Simulation summary

Al4Ca in I4/mmm, Ca on Al's site, site of multiplicity 4 and symmetry 4mm
functional: DFT-r2SCAN
defect relaxation volume (125-site supercell): 25.7 Å³

B2 nickel monoaluminide, palladium substituting for aluminum (Pd$_\text{Al}$)
functional: RPBE
remark: not checked against measurements
relaxation volume ΔV$_{rel}$: 2.7 Å³
biaxial strain coefficient of the formation energy, (001) plane, tensile strain positive: -17 meV/%
dE_f/dε (uniaxial stress ∥ [100], tensile ε > 0): -5 meV/%

corundum (alumina), silicon-vacancy pair (Si$_\text{Al}$–V$_\text{Al}$), most stable geometry for each charge state
functional: DD-r²SCAN
remark: not checked against measurements
relaxation volume (charge state -1, electron reservoir at the VBM): -0.2 Å³
relaxation volume at charge -1, Fermi level at the bottom of the conduction band: -8.2 Å³

diamond cubic silicon in Fd$\bar{3}$m, tin-nitrogen pair (Sn$_\text{Si}$–N$_\text{i}$), most stable geometry for each charge state
functional: DFT-r2SCAN
relaxation volume (charge state +1, electron reservoir at the VBM): 17.4 Å³
relaxation volume at charge +1, Fermi level at the bottom of the conduction band: 14.6 Å³
lowest (most negative or least positive) strain derivative of the formation energy among defect orientations, (001) biaxial tension, charge state +1, Fermi level at the valence band maximum: -218 meV/%
max. slope of formation energy vs. (001) biaxial tensile strain across orientational variants of the defect, q = +1, E$_{F}$ = VBM: 36 meV/%
minimum ∂E$_{form}$/∂ε over orientations, uniaxial tension along [110] with lateral relaxation, charge state +1, Fermi level at E$_{v}$: -132 meV/%
strain coefficient of the formation energy (tension positive) for uniaxial loading along [110] with free lateral relaxation, most positive over orientations, charge +1, Fermi level at E$_{V}$: 97 meV/%

hexagonal palladium silicide in P$\bar{6}$2m, fluorine diffusing interstitially, rate-limiting transition state for 3D diffusion, F adjacent to 1 Si
functional: DFT-r2SCAN
remark: rough, from a coarse k-mesh
relaxation volume ΔV$_{rel}$: 20.0 Å³

C in Fd-3m, interstitial H, in the lowest form on its migration path
functional: DFT-PBEsol
remark: the same calculation in r2SCAN missed its lab check
relaxation volume (charge state +1, electron reservoir at the VBM): 3.5 Å³
relaxation volume at charge +1, Fermi level at the bottom of the conduction band: 4.3 Å³

orthorhombic hafnium oxide in Pca2$_{1}$, carbon-silicon pair (C$_\text{O}$–Si$_\text{Hf}$), most stable geometry for each charge state
functional: DFT-HSE06
remark: not checked against measurements
relaxation volume (charge state +1, electron reservoir at the VBM): -0.9 Å³
relaxation volume at charge +1, Fermi level at the bottom of the conduction band: 0.5 Å³

cubic indium phosphide in F$\bar{4}$3m, germanium-vacancy pair (Ge$_\text{In}$–V$_\text{In}$), lowest-energy state along the hop path
functional: DFT-PBEsol
remark: the same calculation in r2SCAN missed its lab check
relaxation volume (charge state -2, electron reservoir at the VBM): -38.2 Å³
relaxation volume at charge -2, Fermi level at the bottom of the conduction band: -63.9 Å³

4H-silicon carbide, interstitial titanium atom (Ti$_\text{i}$), most stable geometry for each charge state
functional: DFT-HSE06
remark: not checked against measurements
relaxation volume (charge state +1, electron reservoir at the VBM): 12.1 Å³
relaxation volume at charge +1, Fermi level at the bottom of the conduction band: 12.4 Å³
change in formation energy per unit tensile biaxial strain in the (001) plane for charge state +1 with the Fermi level at the valence band maximum: -446 meV/%
strain coefficient of the formation energy for uniaxial stress along [100], tension positive, charge state q = +1, E$_{F}$ = VBM: -176 meV/%

theta-copper dialuminide in I4/mcm, niobium substituting for copper (Nb$_\text{Cu}$)
functional: DFT-PBEsol
remark: not checked against measurements
relaxation volume ΔV$_{rel}$: 13.9 Å³
biaxial strain coefficient of the formation energy, (001) plane, tensile strain positive: -109 meV/%
dE_f/dε (uniaxial stress ∥ [100], tensile ε > 0): -36 meV/%

cubic rhodium in Fm$\bar{3}$m, one chlorine atom captured by a single vacancy, nearest neighbors of Cl: 12 Rh
functional: DFT-r2SCAN
remark: rough, from a coarse k-mesh
relaxation volume ΔV$_{rel}$: 4.2 Å³

wurtzite gallium nitride in P6$_{3}$mc, interstitial silver atom (Ag$_\text{i}$), lowest-energy state along the hop path
functional: DFT-HSE06
remark: a rival form or path lies close; not checked against measurements
relaxation volume (charge state +1, electron reservoir at the VBM): 19.5 Å³
relaxation volume at charge +1, Fermi level at the bottom of the conduction band: 25.6 Å³

zinc-blende GaP in F-43m, Li on Ga's site, in its lowest form at each charge
functional: DFT-HSE06
remark: not checked against measurements
relaxation volume (charge state -2, electron reservoir at the VBM): -0.1 Å³
relaxation volume at charge -2, Fermi level at the bottom of the conduction band: 6.3 Å³
change in formation energy per unit tensile biaxial strain in the (001) plane for charge state -2 with the Fermi level at the valence band maximum: 1 meV/%
strain coefficient of the formation energy for uniaxial stress along [110], tension positive, charge state q = -2, E$_{F}$ = VBM: 0 meV/%

quartz (silica) in P3$_{2}$21, arsenic-nitrogen pair (As$_\text{Si}$–N$_\text{O}$), most stable geometry for each charge state
functional: DFT-r2SCAN
remark: not checked against measurements
relaxation volume in charge state 0: 0.6 Å³
biaxial strain coefficient of the formation energy, (001) plane, tensile strain positive, charge state q = 0: 2 meV/%
strain derivative of the defect formation energy for uniaxial stress along [100] (tensile strain positive), charge state 0, minimum over defect orientations: -4 meV/%
strain derivative of the defect formation energy for uniaxial stress along [100] (tensile strain positive), charge state 0, maximum over defect orientations: 11 meV/%

beta-Ga2O3 in C2/m, interstitial O next to interstitial O, in its lowest form at each charge
functional: DFT-r2SCAN
remark: not checked against measurements
relaxation volume (charge state -2, electron reservoir at the VBM): 15.3 Å³
relaxation volume at charge -2, Fermi level at the bottom of the conduction band: 0.8 Å³
change in formation energy per unit tensile biaxial strain in the (001) plane for charge state -2 with the Fermi level at the valence band maximum: -169 meV/%
strain coefficient of the formation energy for uniaxial stress along [100], tension positive, charge state q = -2, E$_{F}$ = VBM: -5 meV/%

monoclinic zirconia, silicon-vacancy pair (Si$_\text{Zr}$–V$_\text{O}$), most stable geometry for each charge state
functional: DFT-HSE06
remark: not checked against measurements
relaxation volume (charge state +2, electron reservoir at the VBM): -1.4 Å³
relaxation volume at charge +2, Fermi level at the bottom of the conduction band: -2.6 Å³
change in formation energy per unit tensile biaxial strain in the (001) plane for charge state +2 with the Fermi level at the valence band maximum: 213 meV/%
strain coefficient of the formation energy for uniaxial stress along [100], tension positive, charge state q = +2, E$_{F}$ = VBM: 72 meV/%

InGaZnO4 in P2/m, Zn on Ga's site next to a vacancy of O, with its cations ordered, in its lowest form at each charge
functional: DD-r²SCAN
remark: not checked against measurements
relaxation volume (charge state -1, electron reservoir at the VBM): -3.3 Å³
relaxation volume at charge -1, Fermi level at the bottom of the conduction band: -7.0 Å³
change in formation energy per unit tensile biaxial strain in the (001) plane for charge state -1 with the Fermi level at the valence band maximum: 63 meV/%
strain coefficient of the formation energy for uniaxial stress along [100], tension positive, charge state q = -1, E$_{F}$ = VBM: 30 meV/%

zinc-blende SiGe in F-43m, Pd on Si's site, an ordered alloy, in its lowest form at each charge
functional: DFT-HSE06
remark: the spin is unsure; not checked against measurements
relaxation volume (charge state -1, electron reservoir at the VBM): 0.8 Å³
relaxation volume at charge -1, Fermi level at the bottom of the conduction band: 3.6 Å³
lowest (most negative or least positive) strain derivative of the formation energy among defect orientations, (001) biaxial tension, charge state -1, Fermi level at the valence band maximum: -123 meV/%
max. slope of formation energy vs. (001) biaxial tensile strain across orientational variants of the defect, q = -1, E$_{F}$ = VBM: 53 meV/%
minimum ∂E$_{form}$/∂ε over orientations, uniaxial tension along [110] with lateral relaxation, charge state -1, Fermi level at E$_{v}$: -111 meV/%
strain coefficient of the formation energy (tension positive) for uniaxial loading along [110] with free lateral relaxation, most positive over orientations, charge -1, Fermi level at E$_{V}$: 26 meV/%

monoclinic HZO in Pc, titanium substituting for hafnium (Ti$_\text{Hf}$), alloy with ordered site occupancies, energetically preferred defect structure taken separately for each charge
functional: DFT-r2SCAN
remark: not checked against measurements
relaxation volume (charge state -1, electron reservoir at the VBM): -0.8 Å³
relaxation volume at charge -1, Fermi level at the bottom of the conduction band: -2.9 Å³

w-aluminum nitride, lithium substituting for aluminum (Li$_\text{Al}$), most stable geometry for each charge state
functional: DFT-r2SCAN
remark: not checked against measurements
relaxation volume (charge state -1, electron reservoir at the VBM): 3.3 Å³
relaxation volume at charge -1, Fermi level at the bottom of the conduction band: -3.5 Å³
change in formation energy per unit tensile biaxial strain in the (001) plane for charge state -1 with the Fermi level at the valence band maximum: -233 meV/%
strain coefficient of the formation energy for uniaxial stress along [100], tension positive, charge state q = -1, E$_{F}$ = VBM: -83 meV/%

beta-silicon nitride, carbon-oxygen pair (C$_\text{Si}$–O$_\text{N}$), most stable geometry for each charge state
functional: DFT-r2SCAN
remark: not checked against measurements
relaxation volume (charge state +1, electron reservoir at the VBM): -6.1 Å³
relaxation volume at charge +1, Fermi level at the bottom of the conduction band: -3.8 Å³
change in formation energy per unit tensile biaxial strain in the (001) plane for charge state +1 with the Fermi level at the valence band maximum: 18 meV/%
minimum ∂E$_{form}$/∂ε over orientations, uniaxial tension along [100] with lateral relaxation, charge state +1, Fermi level at E$_{v}$: -56 meV/%
strain coefficient of the formation energy (tension positive) for uniaxial loading along [100] with free lateral relaxation, most positive over orientations, charge +1, Fermi level at E$_{V}$: 110 meV/%

argutite (germanium dioxide), interstitial hydrogen atom (H$_\text{i}$), lowest-energy state along the hop path
functional: DFT-HSE06
remark: not checked against measurements
relaxation volume (charge state +1, electron reservoir at the VBM): 3.1 Å³
relaxation volume at charge +1, Fermi level at the bottom of the conduction band: 11.6 Å³

hexagonal ruthenium in P6$_{3}$/mmc, hydrogen diffusing interstitially, highest-lying saddle-point configuration for hydrogen migration in the [001] direction, 3-fold coordinated by ruthenium
functional: DFT-r2SCAN
remark: rough, from a coarse k-mesh
relaxation volume ΔV$_{rel}$: 3.2 Å³

cubic zirconium nitride, interstitial oxygen atom (O$_\text{i}$), lowest-energy state along the hop path
functional: DFT-r2SCAN
remark: not checked against measurements
relaxation volume ΔV$_{rel}$: 11.1 Å³